Simulation summary

Q: What does PBE+D3(BJ) give for NbPF in P-6m2?
A: The heat of formation is -1.0 eV atom⁻¹.

Task: estimate the r²SCAN result for Li4ZrCO6 in C2 (using the Li4TiCO6 cell parameters).
Answer: calculated lowest direct band-gap energy E_dir 4.931 eV

Q: What does r²SCAN give for PtCu5 in Cmmm (+2% [001] uniaxial strain)?
A: The mean atomic volume is 12 Å³/atom.

Task: estimate the mBJ result for Fe2Se3O9 in P63/m (+3% [0001] uniaxial strain) (remark: not the ground state).
Answer: calculated bandgap energy 2.1 eV

Q: What does PET-OMat-S+D3(BJ) (machine-learned potential) give for Ga3AlN4 in Cm?
A: The mean atomic volume is 11 Å³/atom.

Task: estimate the MACE-MPA-0 (machine-learned potential) result for Cd2AlNbS6 in R3.
Answer: mean atomic volume 21 Å³/atom

Q: What does GGA-PBE give for Ho2NiB6P4 in Pbam?
A: The lattice parameter along the a axis is 5.568 Å, the unit cell dimension b is 11.00 Å and the lattice parameter c is 6.017 Å.

Q: What does GGA-PBEsol give for SbBP2 in R3m (P = 4.5 GPa)?
A: The mean atomic volume is 16 Å³/atom.

Q: What does GGA-PBE give for TiSi in Cmmm?
A: The lowest Γ-point phonon frequency excluding acoustic modes (imaginary reported as negative) is 127.1 cm⁻¹.

Task: estimate the optB86b-vdW result for ordered W0.5Mo0.5STe in P3m1.
Answer: mean atomic volume 21 Å³/atom

Task: estimate the r²SCAN+rVV10 result for ordered GeS0.5Se0.5 in Amm2 (remark: doubtful: it includes the strain energy of another functional's geometry).
Answer: heat of formation -0.2 eV atom⁻¹

Q: What does GGA-PBE give for ordered WGe0.5Si1.5 in Imma (P = 1.5 GPa)?
A: The longest W bond length in the first coordination shell is 2.713 Å and the volume change is -0.715 %.

Task: estimate the GGA-PBEsol result for CdSiBi2 in I-42d.
Answer: lowest Γ-point phonon frequency excluding acoustic modes (imaginary reported as negative) 11.97 cm⁻¹

Q: What does r²SCAN give for Li2LaV2O7 in I4/mmm?
A: The largest on-site spin moment is 0.530 μB.

Q: What does WC give for rock salt NaH (ε_biax = -2.25% in the (001) plane)?
A: The calculated lowest direct band-gap energy E_dir is 4.602 eV.

Task: estimate the PET-OMAD-S (machine-learned potential) result for Sb4SeTe5 in C2/m (-1% uniaxial strain along [100]).
Answer: mean atomic volume 30 Å³/atom